Crystal, Symmetry, System, Method, Calculated band gap [eV], experiment
Mg1 O3 Sn1, P2_1/m, "uniaxial [010] strain of -2.4%, laterally clamped", HSE06 hybrid DFT, 4.4, "Mg1 O3 Sn1 (phase not stated): optical gap 3.38 eV (film, direct allowed, spray-deposited from 1:1 Mg:Sn solution, annealed at 500 C, Tauc plot)"
Sr2CdAu, Amm2, on the lattice of Sr2MgAu, GGA-PBEsol, 0.0, -